Computed values

Calculations on MgTcH8 (space group P-1) with DFT-r2SCAN yield a ΔHf of -0.1 eV atom⁻¹.
With DFT-PBE, we obtain for CsSb2F7 (space group C2/c, no. 15) a ΔHf of -2.5 eV atom⁻¹.
Calculations on Ti2N2ICl (space group Pmm2) with DFT-r2SCAN yield a ΔHf of -1.6 eV atom⁻¹.
Calculations on YAlGe (space group Pnma, no. 62) with DFT-r2SCAN yield a ΔHf of -0.7 eV atom⁻¹.
With DFT-r2SCAN, we obtain for Lu6AgC2Bi (space group Fm-3m, no. 225) a ΔHf of -0.6 eV atom⁻¹.
With r2SCAN+D4, we obtain for GaTeCl (space group Pnnm) a ΔHf of -0.9 eV atom⁻¹.
With r2SCAN+rVV10, we obtain for P8Cl (space group C2/m) a ΔHf of -0.1 eV atom⁻¹.
With r2SCAN+U+rVV10, we obtain for K3CoO3Br (space group P6_3/m, no. 176) a ΔHf of -1.5 eV atom⁻¹.
With r2SCAN+U, we obtain for VWCl5 (space group Cm) a ΔHf of -1.2 eV atom⁻¹.
With DFT-r2SCAN, we obtain for KBeAs (space group P4/nmm, no. 129) a ΔHf of -0.5 eV atom⁻¹.
Calculations on Al2V6O9 (space group C2/m, no. 12) with r2SCAN+U yield a ΔHf of -2.4 eV atom⁻¹.
Experiment gives Li2CO3 (C2/c) a formation enthalpy of -1215.9 kJ/mol (298 K). Calculations on Li2CO3 (space group Cmc21) with DFT-HSE06 yield a ΔHf of -1.9 eV atom⁻¹.
Calculations on ThSn (space group Cmcm, no. 63) (spin-unpolarized) with DFT-r2SCAN yield a ΔHf of -0.6 eV atom⁻¹.
With DFT-r2SCAN, we obtain for Ba3Fe2ReO9 (space group P6_3/mmc, no. 194) a ΔHf of -2.4 eV atom⁻¹.
With r2SCAN+rVV10, we obtain for KAgTe2 (space group I4/mmm, no. 139) a ΔHf of -0.6 eV atom⁻¹.
With DFT-r2SCAN, we obtain for Li2FeN2 (space group Ibam, no. 72) a ΔHf of -0.4 eV atom⁻¹.
Calculations on K2MgBeF6 (space group Fm-3m, no. 225) with DFT-r2SCAN yield a ΔHf of -3.4 eV atom⁻¹.
Calculations on Li2CdCl4 (space group Pc) with r2SCAN+rVV10 yield a ΔHf of -1.8 eV atom⁻¹.
With DFT-r2SCAN, we obtain for Cs4CoO2F3 (space group P4/nmm, no. 129) a ΔHf of -2.2 eV atom⁻¹.
With DFT-r2SCAN, we obtain for monoclinic LiFe(SO4)2 a ΔHf of -1.7 eV atom⁻¹.
Calculations on MnFeCo3 (space group C2/m) with DFT-r2SCAN yield a ΔHf of -0.2 eV atom⁻¹.
Calculations on LaB7C (space group P-3m1, no. 164) with DFT-r2SCAN yield a ΔHf of -0.3 eV atom⁻¹.
Calculations on CoO(OH) (space group R3m, no. 160) with r2SCAN+rVV10 yield a ΔHf of -1.3 eV atom⁻¹.
With DFT-r2SCAN, we obtain for BaRh2SbAs (space group I4mm) a ΔHf of -0.9 eV atom⁻¹.